Crystal; Space group; System; Method; Remark; Substitution energy [eV]
RbC2O2; P-1, triclinic; As-on-C substitution, substituted fraction x = 1/12; SOGGA11; doubtful: it includes the strain energy of another functional's geometry; 2.01